optB88-vdW//rev-vdW-DF2 predicts that the reaction Ta(N(CH3)2)2* + H* → Ta(N(CH3)2)* + HN(CH3)2* on Si-terminated TaSi2(10-12) (remark: this method puts whole depositions too far uphill) has a reaction energy (each species adsorbed separately) of 0.42 eV.

r2SCAN ΔSCF predicts that magnesium incorporated on the zirconium sublattice adjacent to hydrogen at an interstitial site in monoclinic ZrO2 (charge -1, atom: O with 3 Zr at 2.10 to 2.24 Å and 1 Mg at 2.14 Å, 2.1 Å from the defect) (remark: such values missed their lab check) has a core-level O 1s binding-energy shift (relative to the same site in the perfect crystal) of -0.56 eV, a core-level O 1s binding-energy shift (relative to the mean over O's sites in the perfect crystal) of -0.34 eV, an initial-state part of the O 1s shift (relative to the same site in the perfect crystal) of -0.64 eV and a final-state (screening) part of the O 1s shift (relative to the same site in the perfect crystal) of 0.08 eV.

DFT (r2SCAN) gives a Zn atom (neighbours O at 1.85, 1.89 and 1.95 Å; nearest metal Zn at 2.57 Å; 2.62 Å from the defect) at an O vacancy (charge +2; the missing O was bonded to 1 Ga and 3 Zn; nearest metals Zn at 2.1 Å, Ga at 2.3 Å, Zn at 2.5 Å, Zn at 2.6 Å and Zn at 3.1 Å) in amorphous In-Ga-Zn-O (In:Ga:Zn = 1:3:6) (remark: not checked against measurements; a learned potential made the glass; includes a lasting rearrangement of the glass; without the cell's charged background, about 0.2 eV higher per unit of positive charge; with the core hole its sign may differ) an initial-state Zn 1s binding-energy shift (relative to its element's mean in the defect-free film) of 0.65 eV and an initial-state Zn 1s binding-energy shift (relative to the same atom without the defect) of 0.57 eV.

r2SCAN on r2SCAN+rVV10 geometries gives a surface Ti atom (bonded to 5 N, and to O of the adsorbate; 0.1 Å below the adsorbate-free surface's top heavy atom; one of 4 alike) beside intact adsorbed Hf(OMe)4 on clean TiN(100) slab (coverage 0.86 × 10¹⁴ cm⁻²) a Bader charge of Ti (ground state) of 1.84 e and a Bader charge of Ti (with the core hole, counting its charge) of 1.47 e.

HSE06 on r2SCAN geometries predicts that the F-43m phase of InAs with S-for-As substitution at 6.25% of the As positions (doping level 1.1×10²¹ cm⁻³) (periodic dopant array, charge state q = 0, cell fixed to the undoped r2SCAN+rVV10 lattice, no SOC) (remark: this method missed its lab check) has a rise of the absorption edge (undoped host with as many electrons in rigid bands) of 1.615 eV, an optical effective mass (undoped host with as many electrons in rigid bands) of 0.248 m_e and a unscreened plasma energy (undoped host with as many electrons in rigid bands) of 2.48 eV.

LAK on r2SCAN geometries gives a Ga atom (neighbours O at 1.85, 1.85 and 1.87 Å; nearest metal Zn at 3.07 Å; 1.76 Å from the defect) with the most spin in its sphere at an O vacancy (charge +1; the missing O was bonded to 1 Ga and 2 Zn; nearest metals Ga at 1.8 Å, Zn at 2.0 Å, Zn at 2.3 Å, Zn at 3.1 Å and Zn at 3.1 Å) in amorphous In-Ga-Zn oxide (In:Ga:Zn = 1:1:4) (remark: a learned potential made the glass; this form is never the stable one in HSE06) a net s spin on the atom (in its PAW sphere) of 0.106 electrons, a net p spin on the atom (in its PAW sphere) of 0.106 electrons and a net d spin on the atom (in its PAW sphere) of 0.004 electrons.

harmonic transition-state theory on r2SCAN+rVV10//rev-vdW-DF2 gives the reaction MoH2Cp2* → MoH2(cyclo[CCHCHCHCH])(Cp)* + H* on Mo(110) precovered with 11.4 O per nm² (in-plane cell area 1.75 nm²) (remark: the same calculation in rev-vdW-DF2 missed its lab check on clean surfaces' barriers; the layer has a lower arrangement that the search missed; the barrier may be far too high, as the path may not begin at the reactant's lowest pose; the layer rearranges into a higher form than its reference, and a lower one may exist; may be too fast, as any rise to the separated fragments isn't counted) a log10 of the forward rate constant in s⁻¹ (200 °C) of -1.0, a log10 of the forward rate constant in s⁻¹ (300 °C) of 1.7, a log10 of the forward rate constant in s⁻¹ (400 °C) of 3.7 and a log10 of the reaction probability per collision from the gas (300 °C, if the layer doesn't block it) of 0.0.

r2SCAN+rVV10 gives HfO2 in the polar orthorhombic Pca2_1 phase (on a (111) polar-phase template at -2% epitaxial strain, each phase in its own minimum-energy orientation) (remark: not checked against measurements) an energy relative to the polar Pca21 film of 0.0 meV per formula unit.

transition-state theory on CCSD(T)//PBE0-D3(BJ) gives the gas-phase reaction SiHCl3 + H2O → SiCl3(OH) + H2 (remark: not checked against measurements; the barrier from the reactants' complex may be much higher) a log10 of the rate per molecule in s⁻¹ under 100 Pa of the co-reactant (200 °C) of -14.1, a log10 of the rate per molecule in s⁻¹ under 100 Pa of the co-reactant (300 °C) of -11.2 and a log10 of the rate per molecule in s⁻¹ under 100 Pa of the co-reactant (400 °C) of -9.1.

LDA on r2SCAN+rVV10 geometries gives an unsupported (110) nanosheet comprising 8 cationic layers of orthorhombic Pca21-Hf0.5Zr0.5O2 (polar axis: c, cation order: alternating Hf/Zr planes, cell: 1×2, adsorbates: none) (remark: not checked against measurements) a surface energy (mean of both faces) of 1.78 J/m2, an energy relative to the bulk monoclinic (P21/c) phase of 556.0 meV per cation, an energy of the crystal that it was cut from relative to the bulk monoclinic (P21/c) phase of 43.9 meV per cation and a magnitude of the difference between its faces' vacuum levels of 0.00 eV.

CCSD(T)//ωB97X-D3(BJ) gives gaseous Mg(NH2)2 (name: diamidomagnesium) (remark: not checked against measurements) a vertical ionization energy of 8.90 eV, an adiabatic ionization energy of 8.57 eV, an adiabatic electron affinity of 0.20 eV and an anion vertical detachment energy of 0.74 eV.

unimolecular rate theory on ωB97M-V//PBE0-D3(BJ) predicts that gaseous TaI3 (p = 10 Pa, p(N2) = 100 Pa) (remark: this method missed its lab check on main-group rates; a ground state's spin is unsure) has a log10 of an upper bound on the total one-step unimolecular decomposition rate in s⁻¹ (100 °C) of -28.7, a log10 of an upper bound on the total one-step unimolecular decomposition rate in s⁻¹ (200 °C) of -20.0, a log10 of an upper bound on the total one-step unimolecular decomposition rate in s⁻¹ (300 °C) of -14.5 and a log10 of an upper bound on the total one-step unimolecular decomposition rate in s⁻¹ (400 °C) of -10.7.

r2SCAN ΔSCF gives a Ga atom (neighbours O at 1.85, 1.85, 1.90 and 1.90 Å; nearest metal Zn at 2.87 Å; 2.46 Å from the defect) at interstitial H (charge +1; as a hydroxyl; nearest metals Zn at 2.3 Å, Zn at 2.4 Å, Ga at 2.5 Å, Ga at 2.8 Å and In at 3.2 Å) in amorphous phase of InGaZnO4 (270 K/ps quench) (remark: not checked against measurements; a learned potential made the glass; without the cell's charged background, about 0.2 eV higher per unit of positive charge) a core-level Ga 2p binding-energy shift (relative to its element's mean in the defect-free film) of 0.63 eV.

RPBE-D3//r2SCAN+rVV10 gives InMe3 adsorbed on amorphous Al2O3 with 7.2 OH per nm² (coverage 0.90 per nm², reacted: split into InC2H6 (on O) and CH3 (on Al), 1 In-C bond opened) (remark: not checked against measurements; one small patch, and a learned potential made the glass; the surface is metastable, as it has a lower form; other products may be lower) a reactive adsorption energy from the gas (negative if exothermic) of -1.02 eV.

DFT (PBEsol) gives antisite disorder in IrAl (space group Pm-3m) (long-range order parameter 0.75, where 1 is ordered and 0 random) (remark: a cell changed shape, which a film might not allow) a density of states at the Fermi level of 0.34 states/(eV atom) and an energy above the perfect crystal of 0.233 eV/atom.

r2SCAN+rVV10 predicts that the reaction GeH4 → GeH3* + H* on adsorbate-free Si0.5Ge0.5(100) with p(2×2) dimer buckling (A = 1.22 nm² per cell) (remark: one random arrangement of the alloy) has a Ge-Ge distance at the transition state (a bond that the reaction forms) of 3.01 Å, a H-Si distance at the transition state (a bond that the reaction forms) of 1.69 Å, a Ge-H distance at the transition state (a bond that the reaction breaks) of 1.79 Å, a lower bound on the transition state's imaginary frequency of 179 cm-1 and a zero-point correction to the transition-state energy (relative to the separated reactants) of -0.03 eV.

r2SCAN+rVV10 gives the band of the O-H stretch of hydrogen-bonded OH bonded to Mo (one mode per cell) at the reacting site after the step O-MoCl4* + H2O → O-MoCl3(OH)* + HCl (earlier: MoCl5 binds at O-H and loses Cl as HCl) on α-cristobalite SiO2(101) with 4.9 single silanols per nm² (1.6 nm² cell) (remark: such values missed their lab check in r2SCAN+rVV10; the product may have lower forms; rough for a hydrogen-bonded group) an anharmonic wavenumber (Morse estimate) of 2754 cm-1.

harmonic transition-state theory on RPBE//rev-vdW-DF2 gives the decomposition of adsorbed SiCl3OC(CH3)(CHC(CH3)(O)) to adsorbed acetylacetonate and adsorbed SiCl3 on the silicon-terminated (011) face of RhSi in the MnP structure (indexed with b < a < c) (acac: acetylacetonate) a log10 of the backward rate constant in s⁻¹ (300 °C, per site at unit coverages) of -1.2 and a log10 of the reaction probability per collision from the gas (300 °C) of -18.6.

HSE06 on r2SCAN geometries predicts that an O atom (bonded to 1 In, 1 Ga and 2 Zn at 1.85 to 2.19 Å) in amorphous In-Ga-Zn-O (In:Ga:Zn = 2:2:1) (sample 8, generated by quenching, no defect introduced) (remark: such values missed their lab check; a learned potential made the glass) has a quadrupole coupling C_Q of ¹⁷O of 3.15 MHz.

RPBE ΔSCF on r2SCAN+rVV10 geometries gives a surface Rh atom (bonded to 9 Rh, and to F of the adsorbate; level with the adsorbate-free surface's top heavy atom; one of 7 alike) beside the adsorbed product of the step MoF6 → MoF5* + F* on Rh(111) (clean surface) (coverage 1.01 × 10¹⁴ cm⁻²) (remark: its lab check passed, but had no case like this; the product may have lower forms) a core-level Rh 3d5/2 binding energy (from the Fermi level, calibrated to one measured line) of 306.85 eV and a core-level Rh 3d5/2 binding-energy shift (relative to the substrate's own line) of -0.37 eV.

PBEsol on HSE06 geometries gives a vacancy of Si next to interstitial O in 4H-SiC (space group P63mc) (4H polytype, charge +1, spin 1/2, on the hexagonal site of Si, about Cs symmetry, nucleus: C with 4 Si at 1.88 to 1.89 Å, 2.88 Å from the atom with the most spin, mean of 2 alike) (remark: a lower, rearranged state exists) an isotropic ¹³C hyperfine coupling a of 16.6 MHz, an axial ¹³C hyperfine coupling b (A∥ = a + 2b) of 4.54 MHz and a net spin on the atom (in its Voronoi cell) of 0.044 electrons.

r2SCAN+rVV10 predicts that one CO molecule in hydrogenated amorphous silicon carbide (SiC:H) with 42% H (modelled as Si40C44H60) (at one cell's bottleneck, centred 1.23 Å from the nearest atom of the undisturbed glass, closest contact C to H 1.87 Å, at the transition state) (remark: the glass is a bond-switching model; for the intact gas, which may also react with the glass) has a harmonic wavenumber of the guest with the glass held still (highest mode) of 2090 cm-1, a harmonic wavenumber of the guest with the glass held still (2nd highest mode) of 310 cm-1, a harmonic wavenumber of the guest with the glass held still (3rd highest mode) of 240 cm-1, a harmonic wavenumber of the guest with the glass held still (4th highest mode) of 230 cm-1 and a harmonic wavenumber of the guest with the glass held still (5th highest mode) of 160 cm-1.

ωB97X-D3(BJ) gives gaseous SnCl3(acac)⁺ (doublet, cation of: (acetylacetonato)trichlorotin) a Hirshfeld spin population on the acetylacetonato ligand of 0.98.

ωB97M-V//ωB97X-D3(BJ) predicts that gaseous CoS (name: cobalt monosulfide) has a Co 3d share of the orbital emptied by vertical ionization of 72 %, a Co 4s share of the orbital emptied by vertical ionization of 23 %, a S 3p share of the orbital emptied by vertical ionization of 4 % and a root-mean-square radius of the orbital emptied by vertical ionization of 1.1 Å.